Simulation summary

binary-encounter-Bethe (BEB) theory on G0W0 levels//ωB97X-D3(BJ) run on gaseous Hhfac, name: hexafluoroacetylacetone (enol) (remark: not checked against measurements) finished: ⟨σ_ion v⟩ for Maxwellian electrons at kT_e = 2 eV = 1.1e-16 m³/s, ⟨σ_ion v⟩ for Maxwellian electrons at kT_e = 3 eV = 1.2e-15 m³/s, ⟨σ_ion v⟩ for Maxwellian electrons at kT_e = 5 eV = 1.1e-14 m³/s, ⟨σ_ion v⟩ for Maxwellian electrons at kT_e = 10 eV = 7.9e-14 m³/s
binary-encounter-Bethe (BEB) theory on G0W0 levels//ωB97X-D3(BJ) run on gaseous SnH(OH)2, name: hydridodihydroxotin (remark: not checked against measurements) finished: ⟨σ_ion v⟩ for Maxwellian electrons at kT_e = 2 eV = 2.4e-16 m³/s, ⟨σ_ion v⟩ for Maxwellian electrons at kT_e = 3 eV = 1.9e-15 m³/s, ⟨σ_ion v⟩ for Maxwellian electrons at kT_e = 5 eV = 1.2e-14 m³/s, ⟨σ_ion v⟩ for Maxwellian electrons at kT_e = 10 eV = 5.9e-14 m³/s
binary-encounter-Bethe (BEB) theory on G0W0 levels//ωB97X-D3(BJ) run on gaseous AlH2(OiPr), name: dihydrido(isopropoxo)aluminium (remark: not checked against measurements) finished: ⟨σ_ion v⟩ for Maxwellian electrons at kT_e = 2 eV = 2.4e-16 m³/s, ⟨σ_ion v⟩ for Maxwellian electrons at kT_e = 3 eV = 2.3e-15 m³/s, ⟨σ_ion v⟩ for Maxwellian electrons at kT_e = 5 eV = 1.7e-14 m³/s, ⟨σ_ion v⟩ for Maxwellian electrons at kT_e = 10 eV = 9.5e-14 m³/s
binary-encounter-Bethe (BEB) theory on G0W0 levels//ωB97X-D3(BJ) run on gaseous AlH2, name: aluminium dihydride (remark: not checked against measurements) finished: ⟨σ_ion v⟩ for Maxwellian electrons at kT_e = 2 eV = 4.4e-16 m³/s, ⟨σ_ion v⟩ for Maxwellian electrons at kT_e = 3 eV = 2.5e-15 m³/s, ⟨σ_ion v⟩ for Maxwellian electrons at kT_e = 5 eV = 1.2e-14 m³/s, ⟨σ_ion v⟩ for Maxwellian electrons at kT_e = 10 eV = 4.8e-14 m³/s
binary-encounter-Bethe (BEB) theory on G0W0 levels//ωB97X-D3(BJ) run on gaseous ScCl, name: scandium monochloride (remark: not checked against measurements; a ground state's spin is unsure; spin-contaminated) finished: ⟨σ_ion v⟩ for Maxwellian electrons at kT_e = 2 eV = 1.3e-15 m³/s, ⟨σ_ion v⟩ for Maxwellian electrons at kT_e = 3 eV = 6.1e-15 m³/s, ⟨σ_ion v⟩ for Maxwellian electrons at kT_e = 5 eV = 2.4e-14 m³/s, ⟨σ_ion v⟩ for Maxwellian electrons at kT_e = 10 eV = 8.7e-14 m³/s
binary-encounter-Bethe (BEB) theory on G0W0 levels//ωB97X-D3(BJ) run on gaseous Ga(NMe3), name: (trimethylamine)gallium (remark: not checked against measurements) finished: ⟨σ_ion v⟩ for Maxwellian electrons at kT_e = 2 eV = 4.3e-15 m³/s, ⟨σ_ion v⟩ for Maxwellian electrons at kT_e = 3 eV = 1.4e-14 m³/s, ⟨σ_ion v⟩ for Maxwellian electrons at kT_e = 5 eV = 4.5e-14 m³/s, ⟨σ_ion v⟩ for Maxwellian electrons at kT_e = 10 eV = 1.5e-13 m³/s
binary-encounter-Bethe (BEB) theory on Hartree-Fock orbitals with an ωB97M-V threshold run on gaseous NbCl4(NHtBu), name: (tert-butylamido)tetrachloroniobium (remark: not checked against measurements) finished: ⟨σ_ion v⟩ for Maxwellian electrons at kT_e = 2 eV = 3.8e-16 m³/s, ⟨σ_ion v⟩ for Maxwellian electrons at kT_e = 3 eV = 3.9e-15 m³/s, ⟨σ_ion v⟩ for Maxwellian electrons at kT_e = 5 eV = 3e-14 m³/s, ⟨σ_ion v⟩ for Maxwellian electrons at kT_e = 10 eV = 1.8e-13 m³/s
binary-encounter-Bethe (BEB) theory on G0W0 levels//ωB97X-D3(BJ) run on gaseous SiMe2(NiPr2), name: (diisopropylamido)dimethylsilicon (remark: not checked against measurements) finished: ⟨σ_ion v⟩ for Maxwellian electrons at kT_e = 2 eV = 1.3e-15 m³/s, ⟨σ_ion v⟩ for Maxwellian electrons at kT_e = 3 eV = 7.8e-15 m³/s, ⟨σ_ion v⟩ for Maxwellian electrons at kT_e = 5 eV = 4.5e-14 m³/s, ⟨σ_ion v⟩ for Maxwellian electrons at kT_e = 10 eV = 2.2e-13 m³/s
binary-encounter-Bethe (BEB) theory on G0W0 levels//ωB97X-D3(BJ) run on gaseous GeCl3(NSi2H6), name: trichloro(disilylamino)germane (remark: not checked against measurements) finished: ⟨σ_ion v⟩ for Maxwellian electrons at kT_e = 2 eV = 3.7e-16 m³/s, ⟨σ_ion v⟩ for Maxwellian electrons at kT_e = 3 eV = 3.9e-15 m³/s, ⟨σ_ion v⟩ for Maxwellian electrons at kT_e = 5 eV = 2.9e-14 m³/s, ⟨σ_ion v⟩ for Maxwellian electrons at kT_e = 10 eV = 1.6e-13 m³/s
binary-encounter-Bethe (BEB) theory on G0W0 levels//ωB97X-D3(BJ) run on gaseous AlH2(OSiMe3), name: dihydrido(trimethylsiloxo)aluminium (remark: not checked against measurements) finished: ⟨σ_ion v⟩ for Maxwellian electrons at kT_e = 2 eV = 3.3e-16 m³/s, ⟨σ_ion v⟩ for Maxwellian electrons at kT_e = 3 eV = 3.2e-15 m³/s, ⟨σ_ion v⟩ for Maxwellian electrons at kT_e = 5 eV = 2.3e-14 m³/s, ⟨σ_ion v⟩ for Maxwellian electrons at kT_e = 10 eV = 1.3e-13 m³/s
binary-encounter-Bethe (BEB) theory on G0W0 levels//ωB97X-D3(BJ) run on gaseous GeMe3(SiH3), name: trimethyl(silyl)germane (remark: not checked against measurements) finished: ⟨σ_ion v⟩ for Maxwellian electrons at kT_e = 2 eV = 4.8e-16 m³/s, ⟨σ_ion v⟩ for Maxwellian electrons at kT_e = 3 eV = 4.1e-15 m³/s, ⟨σ_ion v⟩ for Maxwellian electrons at kT_e = 5 eV = 2.7e-14 m³/s, ⟨σ_ion v⟩ for Maxwellian electrons at kT_e = 10 eV = 1.4e-13 m³/s
binary-encounter-Bethe (BEB) theory on G0W0 levels//ωB97X-D3(BJ) run on gaseous BF3(NH3), name: amminetrifluoroboron (remark: not checked against measurements) finished: ⟨σ_ion v⟩ for Maxwellian electrons at kT_e = 2 eV = 2.6e-17 m³/s, ⟨σ_ion v⟩ for Maxwellian electrons at kT_e = 3 eV = 4.1e-16 m³/s, ⟨σ_ion v⟩ for Maxwellian electrons at kT_e = 5 eV = 4.5e-15 m³/s, ⟨σ_ion v⟩ for Maxwellian electrons at kT_e = 10 eV = 3.5e-14 m³/s
binary-encounter-Bethe (BEB) theory on G0W0 levels//ωB97X-D3(BJ) run on gaseous TiCl3(hmds), name: (bis(trimethylsilyl)amido)trichlorotitanium (remark: not checked against measurements) finished: ⟨σ_ion v⟩ for Maxwellian electrons at kT_e = 2 eV = 7.7e-16 m³/s, ⟨σ_ion v⟩ for Maxwellian electrons at kT_e = 3 eV = 7.4e-15 m³/s, ⟨σ_ion v⟩ for Maxwellian electrons at kT_e = 5 eV = 5.3e-14 m³/s, ⟨σ_ion v⟩ for Maxwellian electrons at kT_e = 10 eV = 2.9e-13 m³/s
binary-encounter-Bethe (BEB) theory on G0W0 levels//ωB97X-D3(BJ) run on gaseous NHF2, name: difluoroamine (remark: not checked against measurements) finished: ⟨σ_ion v⟩ for Maxwellian electrons at kT_e = 2 eV = 1.9e-17 m³/s, ⟨σ_ion v⟩ for Maxwellian electrons at kT_e = 3 eV = 2.6e-16 m³/s, ⟨σ_ion v⟩ for Maxwellian electrons at kT_e = 5 eV = 2.6e-15 m³/s, ⟨σ_ion v⟩ for Maxwellian electrons at kT_e = 10 eV = 1.9e-14 m³/s
binary-encounter-Bethe (BEB) theory on G0W0 levels//ωB97X-D3(BJ) run on gaseous TaF3(OH), name: trifluoro(hydroxo)tantalum (remark: not checked against measurements) finished: ⟨σ_ion v⟩ for Maxwellian electrons at kT_e = 2 eV = 1.8e-16 m³/s, ⟨σ_ion v⟩ for Maxwellian electrons at kT_e = 3 eV = 1.3e-15 m³/s, ⟨σ_ion v⟩ for Maxwellian electrons at kT_e = 5 eV = 8.8e-15 m³/s, ⟨σ_ion v⟩ for Maxwellian electrons at kT_e = 10 eV = 5.2e-14 m³/s
binary-encounter-Bethe (BEB) theory on Hartree-Fock orbitals with an ωB97M-V threshold run on gaseous W(CO)4(py), name: tetracarbonyl(pyridine)tungsten (remark: not checked against measurements) finished: ⟨σ_ion v⟩ for Maxwellian electrons at kT_e = 2 eV = 1.8e-15 m³/s, ⟨σ_ion v⟩ for Maxwellian electrons at kT_e = 3 eV = 9.1e-15 m³/s, ⟨σ_ion v⟩ for Maxwellian electrons at kT_e = 5 eV = 4.3e-14 m³/s, ⟨σ_ion v⟩ for Maxwellian electrons at kT_e = 10 eV = 1.9e-13 m³/s
binary-encounter-Bethe (BEB) theory on Hartree-Fock orbitals with an ωB97M-V threshold run on gaseous IrCp(CO)(NCMe), name: (acetonitrile)(carbonyl)(cyclopentadienyl)iridium (remark: not checked against measurements) finished: ⟨σ_ion v⟩ for Maxwellian electrons at kT_e = 2 eV = 9.8e-16 m³/s, ⟨σ_ion v⟩ for Maxwellian electrons at kT_e = 3 eV = 6.1e-15 m³/s, ⟨σ_ion v⟩ for Maxwellian electrons at kT_e = 5 eV = 3.4e-14 m³/s, ⟨σ_ion v⟩ for Maxwellian electrons at kT_e = 10 eV = 1.7e-13 m³/s
binary-encounter-Bethe (BEB) theory on G0W0 levels//ωB97X-D3(BJ) run on gaseous SiH2I2, name: diiodosilane (remark: not checked against measurements) finished: ⟨σ_ion v⟩ for Maxwellian electrons at kT_e = 2 eV = 7e-16 m³/s, ⟨σ_ion v⟩ for Maxwellian electrons at kT_e = 3 eV = 5.2e-15 m³/s, ⟨σ_ion v⟩ for Maxwellian electrons at kT_e = 5 eV = 3e-14 m³/s, ⟨σ_ion v⟩ for Maxwellian electrons at kT_e = 10 eV = 1.3e-13 m³/s
binary-encounter-Bethe (BEB) theory on G0W0 levels//ωB97X-D3(BJ) run on gaseous PtO, name: platinum monoxide (remark: not checked against measurements) finished: ⟨σ_ion v⟩ for Maxwellian electrons at kT_e = 2 eV = 3e-16 m³/s, ⟨σ_ion v⟩ for Maxwellian electrons at kT_e = 3 eV = 2.3e-15 m³/s, ⟨σ_ion v⟩ for Maxwellian electrons at kT_e = 5 eV = 1.3e-14 m³/s, ⟨σ_ion v⟩ for Maxwellian electrons at kT_e = 10 eV = 6.3e-14 m³/s
binary-encounter-Bethe (BEB) theory on G0W0 levels//ωB97X-D3(BJ) run on gaseous Co(CO)2(NO)(CNMe), name: dicarbonyl(methyl isocyanide)(nitrosyl)cobalt (remark: not checked against measurements; spin-contaminated) finished: ⟨σ_ion v⟩ for Maxwellian electrons at kT_e = 2 eV = 7.4e-16 m³/s, ⟨σ_ion v⟩ for Maxwellian electrons at kT_e = 3 eV = 4.4e-15 m³/s, ⟨σ_ion v⟩ for Maxwellian electrons at kT_e = 5 eV = 2.4e-14 m³/s, ⟨σ_ion v⟩ for Maxwellian electrons at kT_e = 10 eV = 1.2e-13 m³/s
binary-encounter-Bethe (BEB) theory on G0W0 levels//ωB97X-D3(BJ) run on gaseous Ru(PhEt)(cod), name: (1,5-cyclooctadiene)(ethylbenzene)ruthenium (remark: not checked against measurements) finished: ⟨σ_ion v⟩ for Maxwellian electrons at kT_e = 2 eV = 3.5e-15 m³/s, ⟨σ_ion v⟩ for Maxwellian electrons at kT_e = 3 eV = 1.9e-14 m³/s, ⟨σ_ion v⟩ for Maxwellian electrons at kT_e = 5 eV = 9.4e-14 m³/s, ⟨σ_ion v⟩ for Maxwellian electrons at kT_e = 10 eV = 4.1e-13 m³/s
binary-encounter-Bethe (BEB) theory on G0W0 levels//ωB97X-D3(BJ) run on gaseous CBr3I, name: tribromoiodomethane (remark: not checked against measurements) finished: ⟨σ_ion v⟩ for Maxwellian electrons at kT_e = 2 eV = 7.8e-16 m³/s, ⟨σ_ion v⟩ for Maxwellian electrons at kT_e = 3 eV = 6.1e-15 m³/s, ⟨σ_ion v⟩ for Maxwellian electrons at kT_e = 5 eV = 3.6e-14 m³/s, ⟨σ_ion v⟩ for Maxwellian electrons at kT_e = 10 eV = 1.7e-13 m³/s
binary-encounter-Bethe (BEB) theory on G0W0 levels//ωB97X-D3(BJ) run on gaseous SnOF2, name: difluorooxotin (remark: not checked against measurements) finished: ⟨σ_ion v⟩ for Maxwellian electrons at kT_e = 2 eV = 7.8e-17 m³/s, ⟨σ_ion v⟩ for Maxwellian electrons at kT_e = 3 eV = 8.2e-16 m³/s, ⟨σ_ion v⟩ for Maxwellian electrons at kT_e = 5 eV = 6.6e-15 m³/s, ⟨σ_ion v⟩ for Maxwellian electrons at kT_e = 10 eV = 4e-14 m³/s
binary-encounter-Bethe (BEB) theory on G0W0 levels//ωB97X-D3(BJ) run on gaseous C6H5I, name: iodobenzene (remark: not checked against measurements) finished: ⟨σ_ion v⟩ for Maxwellian electrons at kT_e = 2 eV = 8.3e-16 m³/s, ⟨σ_ion v⟩ for Maxwellian electrons at kT_e = 3 eV = 5.8e-15 m³/s, ⟨σ_ion v⟩ for Maxwellian electrons at kT_e = 5 eV = 3.3e-14 m³/s, ⟨σ_ion v⟩ for Maxwellian electrons at kT_e = 10 eV = 1.5e-13 m³/s